Relaxed structures from a DFT study of interstitial H at the (-111) twin boundary in monoclinic HfO2

They can include metastable forms and reference structures, such as a clean host or a free molecule. Learned potentials proposed many of the starting structures, and made any amorphous part.

A periodic cell (120 Hf and 240 O atoms), relaxed in r2SCAN:
360
Lattice="10.2331 -6.5272 0 9.9524 6.5272 0 3.0351 1.2752 31.4417" pbc="T T T"
O 1.668 0.672 0.027
O 8.396 0.672 0.026
O 15.125 0.672 0.026
O 10.037 -2.767 0.252
O 6.534 3.761 0.252
O 13.262 3.76 0.252
Hf 9.966 -4.977 0.51
O 6.287 -0.611 0.454
O 13.016 -0.611 0.455
Hf 6.462 1.55 0.509
Hf 13.19 1.551 0.509
O 9.511 5.916 0.455
Hf 8.295 -1.418 0.719
Hf 15.024 -1.418 0.72
Hf 11.519 5.109 0.72
Hf 5.083 -2.106 1.124
Hf 11.812 -2.106 1.123
Hf 8.307 4.422 1.126
O 7.004 -2.976 1.219
O 13.733 -2.976 1.219
Hf 3.283 1.508 1.234
Hf 10.012 1.509 1.234
Hf 16.74 1.509 1.235
O 10.228 3.551 1.219
O 3.495 -0.652 1.568
O 10.225 -0.652 1.567
O 16.953 -0.652 1.569
O 11.532 -4.125 1.818
O 8.027 2.402 1.819
O 14.756 2.402 1.819
O 8.75 -4.937 2.135
O 5.246 1.589 2.134
O 11.975 1.59 2.134
O 8.02 -0.968 2.778
O 14.749 -0.967 2.78
O 11.243 5.559 2.78
O 5.241 -1.8 3.163
O 11.97 -1.801 3.163
O 8.465 4.727 3.165
O 3.047 1.299 3.405
O 9.776 1.299 3.405
O 16.504 1.299 3.406
Hf 3.226 -0.888 3.693
Hf 9.957 -0.888 3.691
Hf 16.685 -0.887 3.694
O 9.798 -2.927 3.814
O 6.294 3.6 3.813
O 13.023 3.6 3.815
Hf 11.747 -3.845 3.964
Hf 8.243 2.681 3.965
Hf 14.972 2.682 3.966
Hf 8.505 -4.487 4.137
Hf 5.001 2.04 4.134
Hf 11.729 2.04 4.135
O 10.451 -5.373 4.307
O 6.947 1.153 4.308
O 13.676 1.154 4.309
Hf 6.762 -0.88 4.389
Hf 13.49 -0.879 4.389
Hf 9.984 5.649 4.392
O 6.991 -3.071 4.702
O 13.72 -3.071 4.701
O 10.215 3.456 4.701
O 4.768 0.014 4.9
O 11.498 0.014 4.897
O 18.225 0.015 4.902
O 8.684 -0.777 5.283
O 15.413 -0.777 5.286
O 11.907 5.753 5.286
O 11.54 -3.391 5.955
O 8.035 3.139 5.955
O 14.765 3.138 5.957
O 8.735 -4.209 6.326
O 5.232 2.316 6.323
O 11.962 2.317 6.324
O 6.513 -1.105 6.539
O 13.241 -1.104 6.539
O 9.736 5.424 6.541
Hf 13.48 -3.297 6.847
Hf 9.975 3.23 6.847
Hf 6.749 -3.297 6.853
O 3.056 1.195 6.967
O 9.784 1.195 6.958
O 16.512 1.194 6.964
Hf 5.004 0.302 7.094
Hf 11.734 0.304 7.096
Hf 18.457 0.305 7.105
Hf 1.757 -0.358 7.29
Hf 8.487 -0.358 7.285
Hf 15.215 -0.359 7.291
O 17.163 -1.251 7.422
O 3.705 -1.25 7.417
O 10.434 -1.249 7.415
Hf 10.243 -3.283 7.536
Hf 6.739 3.241 7.536
Hf 13.47 3.242 7.539
O 10.48 -5.478 7.846
O 6.978 1.049 7.844
O 13.711 1.05 7.847
O 8.258 -2.371 8.06
O 14.987 -2.374 8.058
O 11.482 4.155 8.059
O 12.184 -3.188 8.426
O 8.68 3.331 8.428
O 15.408 3.334 8.435
O 4.81 0.717 9.099
O 11.535 0.725 9.09
O 18.253 0.728 9.106
O 1.994 -0.07 9.482
O 8.721 -0.072 9.477
O 15.454 -0.073 9.485
O 10.006 -3.51 9.681
O 6.501 3.018 9.684
O 13.224 3.015 9.682
Hf 6.73 0.815 9.994
Hf 13.472 0.833 10.002
Hf 20.179 0.826 9.992
O 6.543 -1.214 10.088
O 13.278 -1.206 10.082
O 9.766 5.32 10.069
Hf 11.714 4.431 10.246
Hf 8.489 -2.094 10.25
Hf 15.222 -2.096 10.251
Hf 11.98 -2.734 10.417
Hf 8.47 3.794 10.417
Hf 15.198 3.768 10.437
O 13.927 -3.66 10.563
O 10.417 2.875 10.57
O 17.157 2.875 10.578
Hf 3.537 0.829 10.687
Hf 10.262 0.832 10.678
Hf 16.969 0.842 10.713
O 10.446 -1.355 10.98
O 17.175 -1.346 10.986
O 13.671 5.17 10.976
O 11.758 -4.783 11.215
O 8.249 1.743 11.216
O 14.977 1.749 11.227
O 5.479 0.913 11.611
O 12.181 0.912 11.58
O 18.926 0.913 11.604
O 8.251 -1.618 12.247
O 11.468 4.895 12.243
O 14.988 -1.675 12.251
O 12.204 -2.455 12.562
O 8.69 4.069 12.561
O 15.41 4.071 12.586
O 3.278 0.598 12.812
O 9.993 0.596 12.813
O 16.72 0.602 12.842
O 13.196 2.926 13.136
Hf 13.433 4.962 13.14
Hf 11.929 -4.48 13.249
O 10.01 -3.6 13.161
Hf 10.21 -1.564 13.151
Hf 16.944 -1.555 13.151
O 6.493 2.923 13.175
Hf 8.412 2.049 13.251
Hf 15.135 2.077 13.383
Hf 11.927 1.353 13.626
Hf 18.671 1.367 13.642
Hf 5.202 1.373 13.666
O 13.888 0.51 13.816
Hf 7.028 -1.609 13.863
Hf 13.76 -1.594 13.863
O 20.682 0.558 13.923
Hf 10.26 4.92 13.868
O 7.206 0.564 13.957
O 13.696 -3.824 14.143
O 10.179 2.714 14.129
O 17.027 2.754 14.069
O 5.092 -0.742 14.389
O 11.806 -0.74 14.365
O 18.573 -0.726 14.355
O 8.925 -1.367 14.734
O 15.67 -1.327 14.718
O 12.171 5.182 14.71
O 5.367 2.206 15.535
O 12.08 2.174 15.501
O 18.837 2.179 15.527
O 14.873 2.752 15.454
O 11.62 -3.294 15.773
O 8.118 3.246 15.758
O 6.894 -1.975 16.062
O 13.722 -1.95 16.06
O 10.228 4.557 16.065
O 10.283 0.32 16.207
O 17.034 0.322 16.192
O 3.561 0.369 16.188
Hf 10.15 2.405 16.339
Hf 16.902 2.374 16.306
Hf 13.642 -4.086 16.354
Hf 11.757 -1.166 16.51
Hf 18.51 -1.159 16.514
Hf 5.07 -1.002 16.557
Hf 8.467 -0.575 16.719
Hf 15.2 -0.558 16.727
Hf 11.698 5.951 16.71
O 13.211 0.29 16.922
O 19.955 0.285 16.918
Hf 10.191 -4.171 17.018
O 6.477 0.339 16.993
Hf 13.43 2.328 16.957
Hf 6.69 2.415 17.013
O 13.209 4.523 17.231
O 9.896 -1.982 17.309
O 16.639 -1.967 17.315
O 12.105 -5.054 17.546
O 8.595 1.478 17.532
O 15.349 1.493 17.574
O 4.645 2.533 17.949
O 11.394 2.5 17.922
O 18.109 2.494 17.94
O 12.111 -1.732 18.484
O 8.61 4.801 18.487
O 15.348 4.8 18.483
O 11.431 5.622 18.833
O 8.179 -0.875 18.86
O 14.908 -0.869 18.866
O 13.603 2.567 19.144
O 10.384 -3.96 19.172
O 6.876 2.576 19.17
Hf 10.155 -1.771 19.442
Hf 13.393 4.731 19.415
Hf 16.884 -1.764 19.451
O 3.644 0.27 19.465
O 10.36 0.277 19.486
O 17.092 0.277 19.506
Hf 11.907 -5.38 19.677
Hf 8.391 1.155 19.678
Hf 15.12 1.163 19.685
Hf 4.902 1.837 19.876
Hf 11.634 1.835 19.864
Hf 18.36 1.836 19.875
O 13.172 -3.83 20.085
Hf 6.664 -1.788 20.098
Hf 13.389 -1.788 20.093
O 9.674 2.7 20.066
O 16.401 2.704 20.093
Hf 9.892 4.735 20.089
O 6.423 0.397 20.409
O 13.151 0.398 20.409
O 19.891 0.386 20.398
O 8.642 -2.668 20.646
O 15.366 -2.668 20.648
O 11.87 3.852 20.638
O 11.451 -1.841 21.005
O 7.953 4.678 21.005
O 14.668 4.68 20.995
O 8.609 0.672 21.664
O 15.336 0.666 21.673
O 11.838 7.188 21.663
O 4.677 1.53 22.041
O 11.405 1.529 22.04
O 18.14 1.526 22.044
O 6.895 -1.575 22.256
O 13.624 -1.575 22.257
O 10.126 4.949 22.253
O 10.363 -3.874 22.641
Hf 6.662 0.615 22.56
Hf 13.39 0.612 22.561
Hf 20.123 0.609 22.556
O 6.855 2.656 22.644
O 13.586 2.654 22.64
Hf 8.406 -2.982 22.827
Hf 15.133 -2.979 22.829
Hf 11.631 3.545 22.824
Hf 11.658 -2.329 22.993
Hf 8.155 4.198 22.994
Hf 14.881 4.199 22.989
O 9.701 -1.437 23.172
O 16.432 -1.437 23.175
O 12.928 5.089 23.174
Hf 3.169 0.604 23.256
Hf 9.898 0.606 23.255
Hf 16.626 0.605 23.257
O 13.166 -3.735 23.56
O 9.661 2.793 23.559
O 16.391 2.793 23.558
O 5.152 -0.309 23.77
O 11.88 -0.31 23.773
O 18.613 -0.313 23.771
O 7.951 0.548 24.146
O 14.678 0.55 24.15
O 21.408 0.547 24.144
O 15.339 -3.461 24.816
O 11.836 3.065 24.813
O 18.564 3.066 24.814
O 11.421 -2.637 25.172
O 7.917 3.89 25.173
O 14.645 3.89 25.17
O 3.406 0.824 25.406
O 10.134 0.824 25.405
O 16.864 0.824 25.406
Hf 13.401 -3.52 25.727
O 6.887 -1.482 25.738
O 13.615 -1.482 25.739
Hf 9.897 3.007 25.725
Hf 16.625 3.007 25.725
O 10.112 5.045 25.739
Hf 11.656 -0.616 25.944
Hf 18.385 -0.616 25.944
Hf 14.88 5.911 25.943
Hf 8.164 0.066 26.135
Hf 14.893 0.066 26.136
Hf 11.389 6.593 26.134
O 6.195 0.944 26.32
O 12.923 0.944 26.323
O 19.653 0.944 26.32
Hf 9.906 -3.535 26.383
Hf 6.401 2.992 26.383
Hf 13.13 2.992 26.381
O 9.681 -1.348 26.654
O 16.409 -1.348 26.654
O 12.905 5.179 26.653
O 11.879 -4.431 26.956
O 8.374 2.096 26.957
O 15.103 2.097 26.956
O 14.673 -3.581 27.335
O 11.17 2.946 27.334
O 17.898 2.946 27.334
O 11.903 -1.285 27.879
O 18.631 -1.284 27.879
O 15.127 5.243 27.879
O 7.952 -0.251 28.273
O 14.681 -0.251 28.274
O 11.177 6.276 28.273
O 10.146 -3.326 28.515
O 6.641 3.201 28.515
O 13.37 3.2 28.514
Hf 9.866 -1.141 28.815
Hf 16.595 -1.141 28.816
Hf 13.09 5.385 28.815
O 3.343 0.926 28.903
O 10.072 0.926 28.902
O 16.8 0.926 28.903
Hf 8.082 1.788 29.099
Hf 14.81 1.789 29.099
Hf 21.539 1.788 29.099
Hf 4.78 2.379 29.311
Hf 11.509 2.38 29.31
Hf 18.237 2.379 29.31
Hf 13.131 -1.186 29.477
Hf 9.627 5.342 29.476
Hf 16.355 5.342 29.476
O 6.251 0.887 29.629
O 12.98 0.888 29.629
O 19.708 0.888 29.628
O 13.058 -3.344 29.762
O 9.553 3.183 29.761
O 16.281 3.184 29.761
O 8.428 -1.991 30.072
O 15.157 -1.99 30.074
O 11.653 4.535 30.07
O 11.183 -0.983 30.302
O 17.912 -0.983 30.302
O 14.407 5.544 30.302
O 7.588 2.573 31.108
O 14.317 2.573 31.109
O 21.045 2.573 31.109

A periodic cell (1 H, 120 Hf and 240 O atoms, charge +1), relaxed in r2SCAN:
361
Lattice="10.2331 -6.5272 0 9.9524 6.5272 0 3.0351 1.2752 31.4417" pbc="T T T"
O 1.664 0.702 0.081
O 8.393 0.701 0.081
O 15.121 0.701 0.081
O 10.03 -2.741 0.31
O 6.525 3.786 0.31
O 13.253 3.786 0.31
O 6.285 -0.583 0.512
O 13.013 -0.583 0.512
O 9.508 5.944 0.512
Hf 9.963 -4.949 0.564
Hf 6.459 1.578 0.564
Hf 13.187 1.578 0.564
Hf 8.291 -1.391 0.776
Hf 15.019 -1.391 0.776
Hf 11.515 5.136 0.775
Hf 5.081 -2.081 1.172
Hf 11.809 -2.08 1.174
Hf 8.304 4.446 1.172
O 7.002 -2.95 1.277
O 13.729 -2.95 1.277
Hf 3.28 1.534 1.288
Hf 10.008 1.534 1.289
Hf 16.736 1.534 1.288
O 10.225 3.577 1.276
O 3.494 -0.626 1.622
O 10.222 -0.626 1.624
O 16.949 -0.626 1.623
O 11.527 -4.099 1.876
O 8.024 2.428 1.875
O 14.752 2.428 1.876
O 8.747 -4.913 2.191
O 5.243 1.615 2.19
O 11.972 1.614 2.191
O 8.02 -0.943 2.838
O 14.747 -0.944 2.838
O 11.244 5.584 2.836
O 5.239 -1.774 3.217
O 11.967 -1.774 3.219
O 8.462 4.753 3.218
O 3.045 1.323 3.461
O 9.774 1.323 3.462
O 16.502 1.323 3.462
Hf 3.229 -0.863 3.743
Hf 9.957 -0.862 3.746
Hf 16.683 -0.864 3.744
O 9.796 -2.902 3.873
O 6.292 3.625 3.873
O 13.021 3.625 3.873
Hf 11.745 -3.821 4.015
Hf 8.241 2.706 4.014
Hf 14.97 2.707 4.016
Hf 8.504 -4.462 4.184
Hf 5 2.064 4.184
Hf 11.73 2.062 4.186
O 10.448 -5.349 4.366
Hf 6.76 -0.855 4.442
Hf 13.487 -0.855 4.444
O 6.945 1.178 4.364
O 13.674 1.178 4.365
Hf 9.985 5.671 4.439
O 6.989 -3.047 4.758
O 13.718 -3.048 4.758
O 10.216 3.479 4.755
O 4.767 0.039 4.959
O 11.496 0.039 4.963
O 18.223 0.039 4.96
O 8.684 -0.753 5.344
O 15.411 -0.753 5.344
O 11.908 5.773 5.34
O 11.539 -3.368 6.013
O 8.038 3.157 6.011
O 14.764 3.158 6.015
O 8.733 -4.186 6.382
O 5.231 2.341 6.383
O 11.96 2.34 6.384
O 6.512 -1.082 6.597
O 13.239 -1.082 6.599
O 9.736 5.443 6.595
Hf 6.751 -3.274 6.9
Hf 13.48 -3.275 6.895
Hf 9.982 3.251 6.892
O 3.056 1.218 7.023
O 9.786 1.217 7.026
O 16.512 1.217 7.027
Hf 5.005 0.324 7.148
Hf 18.459 0.322 7.14
Hf 11.729 0.326 7.158
Hf 1.76 -0.337 7.334
Hf 8.487 -0.336 7.339
Hf 15.214 -0.335 7.339
O 3.706 -1.227 7.48
O 10.433 -1.23 7.484
O 17.161 -1.229 7.479
Hf 10.241 -3.265 7.585
Hf 6.74 3.261 7.584
Hf 13.471 3.263 7.59
O 10.48 -5.46 7.903
O 6.981 1.07 7.907
O 13.703 1.07 7.909
O 8.255 -2.349 8.12
O 14.984 -2.349 8.12
O 11.484 4.177 8.119
O 12.183 -3.175 8.484
O 8.684 3.349 8.479
O 15.41 3.357 8.49
O 4.809 0.745 9.155
O 11.53 0.74 9.173
O 18.264 0.744 9.156
O 1.993 -0.049 9.539
O 8.725 -0.047 9.547
O 15.449 -0.047 9.546
O 10.002 -3.489 9.739
O 6.498 3.033 9.735
O 13.232 3.035 9.747
Hf 20.184 0.834 10.043
O 6.546 -1.182 10.147
O 13.268 -1.189 10.131
Hf 13.453 0.845 10.05
Hf 6.745 0.854 10.055
O 9.772 5.333 10.143
Hf 8.493 -2.071 10.298
Hf 15.212 -2.078 10.291
Hf 11.721 4.454 10.297
Hf 11.969 -2.715 10.455
Hf 8.491 3.771 10.453
Hf 15.205 3.813 10.473
O 13.917 -3.629 10.638
O 10.436 2.89 10.625
O 17.152 2.893 10.63
Hf 3.535 0.852 10.731
Hf 16.994 0.863 10.731
Hf 10.247 0.856 10.768
O 10.442 -1.33 11.046
O 17.194 -1.339 11
O 13.673 5.193 11.041
O 11.749 -4.76 11.27
O 8.254 1.772 11.289
O 14.986 1.761 11.284
O 5.455 0.943 11.655
O 12.21 0.92 11.686
O 18.929 0.926 11.673
O 8.25 -1.643 12.309
O 14.991 -1.587 12.302
O 11.485 4.912 12.308
O 12.193 -2.428 12.621
O 8.699 4.097 12.62
O 15.418 4.088 12.629
O 3.265 0.614 12.871
O 9.984 0.63 12.903
O 16.734 0.59 12.883
Hf 17.036 -1.544 13.088
O 10.001 -3.584 13.231
Hf 10.192 -1.531 13.207
O 13.244 2.92 13.242
O 6.481 2.959 13.169
Hf 13.438 4.973 13.205
Hf 11.914 -4.472 13.293
Hf 15.154 2.051 13.315
Hf 8.408 2.096 13.434
Hf 5.198 1.374 13.679
Hf 11.925 1.39 13.716
Hf 18.656 1.399 13.724
Hf 7.02 -1.573 13.919
Hf 13.698 -1.593 13.865
O 7.158 0.549 13.9
Hf 10.268 4.945 13.925
O 20.668 0.589 14.028
O 14.026 0.521 14.059
O 10.294 2.777 14.127
O 13.668 -3.785 14.184
O 16.916 2.728 14.189
O 5.077 -0.702 14.413
O 11.828 -0.685 14.397
O 18.551 -0.72 14.425
O 15.753 -1.595 14.788
O 8.931 -1.309 14.775
O 12.157 5.184 14.792
H 15.779 -2.547 15.096
O 5.369 2.369 15.532
O 8.138 2.831 15.528
O 12.1 2.208 15.592
O 18.808 2.23 15.592
O 11.622 -3.221 15.845
O 14.833 3.275 15.836
O 6.979 -1.917 16.119
O 13.731 -1.887 16.08
O 10.117 4.597 16.117
O 3.558 0.393 16.231
O 10.286 0.361 16.236
O 16.943 0.385 16.185
Hf 13.625 -4.074 16.407
Hf 10.161 2.417 16.375
Hf 16.849 2.469 16.407
Hf 5.017 -1.128 16.565
Hf 11.762 -1.113 16.579
Hf 18.504 -0.975 16.602
Hf 8.455 -0.52 16.783
Hf 15.148 -0.502 16.845
Hf 11.677 6.001 16.773
O 6.457 0.352 16.928
O 13.191 0.339 17.023
O 19.906 0.372 17.039
Hf 6.708 2.368 17.047
Hf 10.175 -4.076 17.076
Hf 13.397 2.413 17.087
O 16.683 -1.954 17.297
O 9.891 -1.926 17.372
O 13.109 4.603 17.36
O 12.079 -5.016 17.581
O 8.61 1.527 17.632
O 15.311 1.523 17.616
O 4.653 2.53 17.972
O 11.366 2.549 18.001
O 18.084 2.553 17.998
O 12.104 -1.693 18.538
O 8.603 4.834 18.527
O 15.323 4.851 18.536
O 14.914 -0.851 18.893
O 8.159 -0.823 18.913
O 11.387 5.697 18.908
O 10.363 -3.912 19.223
O 6.864 2.607 19.205
O 13.592 2.619 19.234
Hf 10.14 -1.722 19.511
Hf 16.891 -1.749 19.483
O 3.615 0.324 19.539
O 17.079 0.315 19.52
Hf 13.366 4.806 19.505
O 10.351 0.318 19.559
Hf 11.88 -5.333 19.744
Hf 8.384 1.201 19.757
Hf 15.115 1.206 19.762
Hf 4.889 1.878 19.932
Hf 11.619 1.879 19.942
Hf 18.346 1.877 19.941
O 13.162 -3.784 20.119
O 9.659 2.746 20.15
O 16.381 2.746 20.145
Hf 13.374 -1.751 20.161
Hf 6.646 -1.738 20.155
Hf 9.877 4.78 20.154
O 6.409 0.442 20.466
O 13.148 0.432 20.46
O 19.864 0.436 20.462
O 8.623 -2.623 20.697
O 15.356 -2.627 20.687
O 11.85 3.906 20.7
O 7.931 4.723 21.049
O 11.443 -1.809 21.061
O 14.661 4.733 21.06
O 8.597 0.699 21.731
O 15.331 0.699 21.725
O 11.82 7.235 21.718
O 4.662 1.573 22.094
O 11.396 1.569 22.099
O 18.119 1.571 22.095
O 6.882 -1.534 22.313
O 13.614 -1.538 22.312
O 10.104 4.992 22.31
Hf 6.65 0.653 22.626
Hf 13.38 0.651 22.625
Hf 20.107 0.654 22.622
O 10.346 -3.831 22.693
O 6.845 2.696 22.687
O 13.575 2.695 22.689
Hf 8.393 -2.939 22.892
Hf 15.125 -2.941 22.889
Hf 11.618 3.587 22.89
Hf 11.646 -2.292 23.06
Hf 8.142 4.237 23.053
Hf 14.87 4.237 23.056
O 9.69 -1.397 23.233
O 16.42 -1.398 23.23
O 12.913 5.131 23.23
Hf 3.158 0.646 23.316
Hf 9.887 0.645 23.321
Hf 16.618 0.645 23.322
O 13.154 -3.696 23.616
O 9.65 2.833 23.615
O 16.378 2.832 23.616
O 5.138 -0.268 23.828
O 11.87 -0.271 23.828
O 18.597 -0.269 23.827
O 7.938 0.593 24.207
O 14.668 0.589 24.204
O 21.395 0.589 24.201
O 15.331 -3.429 24.868
O 11.826 3.098 24.87
O 18.553 3.099 24.871
O 11.41 -2.6 25.228
O 7.905 3.928 25.224
O 14.633 3.928 25.226
O 3.394 0.861 25.462
O 10.124 0.861 25.465
O 16.852 0.86 25.465
Hf 13.392 -3.484 25.787
O 6.876 -1.444 25.789
O 13.606 -1.445 25.79
Hf 9.886 3.044 25.786
Hf 16.614 3.045 25.787
O 10.101 5.082 25.789
Hf 11.647 -0.58 26.007
Hf 18.375 -0.58 26.006
Hf 14.87 5.948 26.005
Hf 8.155 0.101 26.197
Hf 14.883 0.1 26.197
Hf 11.379 6.628 26.195
Hf 9.896 -3.499 26.442
O 6.184 0.98 26.382
O 12.914 0.98 26.381
O 19.642 0.98 26.38
Hf 6.392 3.028 26.441
Hf 13.12 3.028 26.442
O 9.672 -1.313 26.711
O 16.4 -1.314 26.71
O 12.895 5.214 26.71
O 11.868 -4.394 27.013
O 8.364 2.134 27.012
O 15.092 2.133 27.013
O 14.665 -3.543 27.391
O 11.16 2.985 27.391
O 17.888 2.985 27.392
O 11.896 -1.256 27.935
O 18.624 -1.256 27.934
O 15.119 5.271 27.934
O 7.944 -0.219 28.329
O 14.673 -0.219 28.329
O 11.168 6.308 28.328
O 10.135 -3.294 28.574
O 6.631 3.233 28.573
O 13.359 3.234 28.573
Hf 9.857 -1.11 28.875
Hf 16.586 -1.11 28.874
Hf 13.081 5.418 28.873
O 3.336 0.958 28.955
O 10.065 0.958 28.955
O 16.794 0.958 28.955
Hf 8.073 1.821 29.156
Hf 14.802 1.821 29.156
Hf 21.53 1.821 29.156
Hf 4.772 2.408 29.367
Hf 11.501 2.408 29.367
Hf 18.229 2.408 29.368
Hf 13.125 -1.155 29.534
Hf 9.62 5.372 29.534
Hf 16.348 5.372 29.533
O 6.244 0.918 29.685
O 12.973 0.918 29.684
O 19.701 0.918 29.684
O 13.053 -3.313 29.818
O 9.548 3.214 29.818
O 16.277 3.214 29.818
O 8.421 -1.951 30.14
O 15.15 -1.953 30.137
O 11.645 4.576 30.138
O 11.178 -0.952 30.358
O 17.906 -0.952 30.357
O 14.401 5.575 30.357
O 7.584 2.6 31.164
O 14.313 2.6 31.164
O 21.041 2.6 31.164
